Simulation summary

| compound | system | functional | remark | result |
|---|---|---|---|---|
| xenon–tungsten neutral-atom pair in isolation | lowest electronic state found, head-on collision, by centre-of-mass energy | scalar-relativistic LDA | not checked against measurements | closest-approach distance at 300 eV 1.012 Å; closest-approach distance at 1000 eV 0.754 Å; closest-approach distance at 3000 eV 0.556 Å |
| niobium–barium neutral-atom pair in isolation | lowest electronic state found, head-on collision, by centre-of-mass energy | scalar-relativistic r2SCAN | not checked against measurements | closest-approach distance at 1000 eV 0.711 Å; closest-approach distance at 3000 eV 0.510 Å |
| magnesium–cadmium neutral-atom pair in isolation | lowest electronic state found, head-on collision, by centre-of-mass energy | scalar-relativistic r2SCAN | not checked against measurements | closest-approach distance at 1 eV 2.316 Å; closest-approach distance at 3 eV 1.993 Å; closest-approach distance at 10 eV 1.607 Å; closest-approach distance at 30 eV 1.292 Å; closest-approach distance at 100 eV 1.006 Å; closest-approach distance at 300 eV 0.757 Å |
| silicon–lutetium neutral-atom pair in isolation | lowest electronic state found, head-on collision, by centre-of-mass energy | scalar-relativistic MP2 | not checked against measurements | closest-approach distance at 1000 eV 0.556 Å |
| fluorine–hafnium neutral-atom pair in isolation | lowest electronic state found, head-on collision, by centre-of-mass energy | scalar-relativistic ωB97M-V | not checked against measurements; lacks spin-orbit coupling, which matters here | closest-approach distance at 1 eV 1.388 Å; closest-approach distance at 3 eV 1.351 Å; closest-approach distance at 10 eV 1.257 Å; closest-approach distance at 30 eV 1.105 Å; closest-approach distance at 100 eV 0.888 Å |
| germanium–bromine neutral-atom pair in isolation | lowest electronic state found, head-on collision, by centre-of-mass energy | scalar-relativistic MP2 | not checked against measurements | closest-approach distance at 1 eV 1.748 Å; closest-approach distance at 3 eV 1.679 Å; closest-approach distance at 10 eV 1.529 Å; closest-approach distance at 30 eV 1.322 Å; closest-approach distance at 100 eV 1.049 Å; closest-approach distance at 300 eV 0.815 Å |
| titanium–tungsten neutral-atom pair in isolation | lowest electronic state found, head-on collision, by centre-of-mass energy | scalar-relativistic MP2 | not checked against measurements; lacks spin-orbit coupling, which matters here | closest-approach distance at 100 eV 1.034 Å |
| selenium–niobium neutral-atom pair in isolation | lowest electronic state found, head-on collision, by centre-of-mass energy | scalar-relativistic r2SCAN | not checked against measurements | closest-approach distance at 1 eV 1.767 Å; closest-approach distance at 3 eV 1.712 Å; closest-approach distance at 10 eV 1.584 Å; closest-approach distance at 30 eV 1.392 Å; closest-approach distance at 100 eV 1.124 Å; closest-approach distance at 300 eV 0.867 Å |
| beryllium–strontium neutral-atom pair in isolation | lowest electronic state found, head-on collision, by centre-of-mass energy | scalar-relativistic ωB97M-V | not checked against measurements | closest-approach distance at 1000 eV 0.3441 Å; closest-approach distance at 3000 eV 0.201 Å |
| hydrogen–xenon neutral-atom pair in isolation | lowest electronic state found, head-on collision, by centre-of-mass energy | scalar-relativistic PBE0 | not checked against measurements | closest-approach distance at 1000 eV 0.2115 Å; closest-approach distance at 3000 eV 0.1126 Å |
| helium–iron neutral-atom pair in isolation | lowest electronic state found, head-on collision, by centre-of-mass energy | scalar-relativistic ωB97M-V | not checked against measurements | closest-approach distance at 1000 eV 0.2191 Å; closest-approach distance at 3000 eV 0.1178 Å |
| an isolated pair of neutral Cl and Lu atoms | lowest electronic state found, head-on collision, by centre-of-mass energy | scalar-relativistic Hartree-Fock | not checked against measurements | closest-approach distance at 1000 eV 0.581 Å; closest-approach distance at 3000 eV 0.4122 Å |
| nitrogen–sulfur neutral-atom pair in isolation | lowest electronic state found, head-on collision, by centre-of-mass energy | scalar-relativistic PBE0 | not checked against measurements | closest-approach distance at 1000 eV 0.3173 Å; closest-approach distance at 3000 eV 0.1873 Å |
| carbon–tungsten neutral-atom pair in isolation | lowest electronic state found, head-on collision, by centre-of-mass energy | scalar-relativistic r2SCAN | not checked against measurements | closest-approach distance at 300 eV 0.639 Å; closest-approach distance at 1000 eV 0.4387 Å; closest-approach distance at 3000 eV 0.2916 Å |
| arsenic–antimony neutral-atom pair in isolation | lowest electronic state found, head-on collision, by centre-of-mass energy | scalar-relativistic Hartree-Fock | not checked against measurements | closest-approach distance at 1 eV 2.022 Å; closest-approach distance at 3 eV 1.893 Å; closest-approach distance at 10 eV 1.683 Å; closest-approach distance at 30 eV 1.443 Å; closest-approach distance at 100 eV 1.151 Å; closest-approach distance at 300 eV 0.908 Å |
| copper–selenium neutral-atom pair in isolation | lowest electronic state found, head-on collision, by centre-of-mass energy | scalar-relativistic ωB97M-V | not checked against measurements | closest-approach distance at 1 eV 1.670 Å; closest-approach distance at 3 eV 1.595 Å; closest-approach distance at 10 eV 1.439 Å; closest-approach distance at 30 eV 1.240 Å; closest-approach distance at 100 eV 0.997 Å; closest-approach distance at 300 eV 0.795 Å |
| gallium–bismuth neutral-atom pair in isolation | lowest electronic state found, head-on collision, by centre-of-mass energy | scalar-relativistic PBE0 | not checked against measurements; lacks spin-orbit coupling, which matters here | closest-approach distance at 1 eV 2.021 Å; closest-approach distance at 3 eV 1.890 Å; closest-approach distance at 10 eV 1.671 Å; closest-approach distance at 30 eV 1.433 Å; closest-approach distance at 100 eV 1.164 Å |
| an isolated pair of neutral Br and Hg atoms | lowest electronic state found, head-on collision, by centre-of-mass energy | scalar-relativistic CCSD(T) | not checked against measurements | closest-approach distance at 1 eV 2.070 Å; closest-approach distance at 3 eV 1.933 Å; closest-approach distance at 10 eV 1.714 Å; closest-approach distance at 30 eV 1.472 Å; closest-approach distance at 100 eV 1.193 Å; closest-approach distance at 300 eV 0.952 Å |
| an isolated pair of neutral Ba and Pb atoms | lowest electronic state found, head-on collision, by centre-of-mass energy | scalar-relativistic Hartree-Fock | not checked against measurements; lacks spin-orbit coupling, which matters here | closest-approach distance at 1 eV 2.612 Å; closest-approach distance at 3 eV 2.420 Å; closest-approach distance at 10 eV 2.043 Å; closest-approach distance at 30 eV 1.708 Å; closest-approach distance at 100 eV 1.353 Å |
| nitrogen–nickel neutral-atom pair in isolation | lowest electronic state found, head-on collision, by centre-of-mass energy | scalar-relativistic CCSD(T) | not checked against measurements | closest-approach distance at 1 eV 1.286 Å; closest-approach distance at 3 eV 1.220 Å; closest-approach distance at 10 eV 1.090 Å; closest-approach distance at 30 eV 0.919 Å; closest-approach distance at 100 eV 0.709 Å; closest-approach distance at 300 eV 0.538 Å |
| zinc–hafnium neutral-atom pair in isolation | lowest electronic state found, head-on collision, by centre-of-mass energy | scalar-relativistic ωB97M-V | not checked against measurements | closest-approach distance at 300 eV 0.867 Å; closest-approach distance at 1000 eV 0.652 Å; closest-approach distance at 3000 eV 0.4764 Å |
| an isolated pair of neutral Ge and Y atoms | lowest electronic state found, head-on collision, by centre-of-mass energy | scalar-relativistic PBE0 | not checked against measurements | closest-approach distance at 1 eV 1.943 Å; closest-approach distance at 3 eV 1.837 Å; closest-approach distance at 10 eV 1.629 Å; closest-approach distance at 30 eV 1.384 Å; closest-approach distance at 100 eV 1.096 Å; closest-approach distance at 300 eV 0.840 Å |
| an isolated pair of neutral Y and W atoms | lowest electronic state found, head-on collision, by centre-of-mass energy | scalar-relativistic CCSD(T) | not checked against measurements | closest-approach distance at 300 eV 0.939 Å; closest-approach distance at 1000 eV 0.699 Å |
| an isolated pair of neutral Rb and W atoms | lowest electronic state found, head-on collision, by centre-of-mass energy | scalar-relativistic CCSD(T) | not checked against measurements | closest-approach distance at 300 eV 0.939 Å; closest-approach distance at 1000 eV 0.691 Å |